formula  space group  system  experimental value  theory  computed VBM–CBM gap [eV]
Al  Fm-3m  (001) surface, 8.1 Å film  bulk Al (Fm-3m): band gap 0 eV (a metal, no gap)  r²SCAN  0.00